Formula  Space group  Theory  Result
monoclinic Ag$_5$BiO$_4$  P2$_1$/c, no. 14  DD-r2SCANH with spin-orbit coupling  excess of the least direct gap over the band gap by DD-r2SCANH 0.02 eV
CdIn2GeN4  I-42m  HSE06 hybrid DFT  theoretical band gap 1.18 eV